Computed values

## B2 YRh [Pm-3m], dilute Tl solute
r²SCAN results
heat of solution of thallium on the yttrium sublattice: 0.17 eV
E<sub>sol</sub>(Tl_Y) at the solubility limit: 0.31 eV
volume change per Tl atom substituting for Y: -6.5 Å³
binding energy E<sub>bind</sub> of the Tl–vacancy pair (Tl on the Y sublattice): 0.24 eV

## In2AlN3 [Cmc21]
r²SCAN results
energy separation to the next conduction band at the CBM: 2.56 eV
closest approach in energy of the top valence band to the next lower band around the VBM: 0.16 eV
smallest principal effective mass of holes: 0.36 m_0
effective hole mass m<sub>h</sub>* along the direction of largest mass: 4.76 m_0
splitting between the spin-up and spin-down valence band maxima: 0.00 eV
VB1–VB2 splitting at the VBM: 0.29 eV

## CuGe<sub>53</sub> [F-43m]
r²SCAN results
incompressibility: 70 GPa

## TiSnO4 [Cmmm], ion: H, by: interstitial, directions: 3
HSE06 (on a learned potential's structures, which DFT didn't relax again where its forces were small, with any size correction from that potential's own relaxations, and in HSE06's lattice) results
HSE06 3D percolation barrier for interstitial H migration: 1.62 eV

## Al<sub>5</sub>Fe<sub>10</sub>Ga [I422]
r²SCAN results
remark: the magnetic order is undecided
site magnetic moment (max.): 2.68 μB
magnetization: 1.37 T
unsigned degree of spin polarisation at E<sub>F</sub>: 34 %
ferromagnetic stabilization energy relative to the lowest competing magnetic order: 3 meV per magnetic atom

## BaGeSe<sub>4</sub>Zn [Ama2]
r2SCAN+rVV10 results
volume per atom: 29 Å^3/atom

## FeNi<sub>6</sub>Ti [P4/mmm]
r²SCAN results
minimum anti-site pair energy: -0.05 eV

## Pb<sub>15</sub>RuTe<sub>24</sub> [P1]
r2SCAN+rVV10 results
volume per atom: 33 Å^3/atom

## delta-Pd2Al3 [P-3m1], (01-11) surface, slab: large
BEEF-vdW, on RPBE's structures results
H adsorption energy (BEEF-vdW): 0.164 eV
BEEF-vdW adsorption energy of CO: -0.53 eV
BEEF-vdW adsorption energy difference E<sub>ads</sub>(H) − E<sub>ads</sub>(CO): 0.69 eV

## In<sub>31</sub>PtS<sub>32</sub> [P1]
r²SCAN results
E<sub>f</sub>: -0.7 eV atom⁻¹

## N<sub>5</sub>Ti<sub>8</sub> [P-4m2], isolated La solute atom
PBEsol results
solution energy of La: 2.91 eV
solution energy of La referenced to its chemical potential at saturation: 2.91 eV
volume change per La solute atom: 12.3 Å³

## ScNbN2 [P63/mmc]
r²SCAN results
net magnetic moment μ: 0.0 μ_B/atom